Simulation summary

Pb3Sn2HgSe6 (P-1), Al substituting for Pb (site 2 of 2), 1 in 9 by HSE06 (remark: doubtful: it includes the strain energy of another functional's geometry) → substitution energy E$_{sub}$ -0.33 eV
germanium(IV) nitride (I4$_1$/amd), point defect $\mathrm{Au_{Ge}}$ (6-fold site), 1 out of 12 by HSE06 (remark: doubtful: it includes the strain energy of another functional's geometry) → substitution energy E$_{sub}$ 5.56 eV
Ti$_2$NbAl$_5$ (I4/mmm), point defect $\mathrm{Ga_{Al}}$ (next to 8 Al and 4 Nb), 1 out of 25 by r2SCAN → substitution energy E$_{sub}$ 0.14 eV
A15 V3Sn (Pm-3n), Ge substituting for Sn, 1 in 8 by LDA (remark: doubtful: it includes the strain energy of another functional's geometry) → substitution energy E$_{sub}$ -1.19 eV